- L12 Zr3Al, substrate: Mg(0001): DFT (r2SCAN) ε_misfit on Mg(0001) (best simple lattice match) 2.8 %, misfit strain for the best symmetry-preserving match to Mg(0001) 2.8 %, in-plane strain for the best simple symmetry-conserving match to the magnesium (0001) substrate 2.8 %, area of the smallest cell lattice-matched to magnesium (0001) to within 2% 236 Å²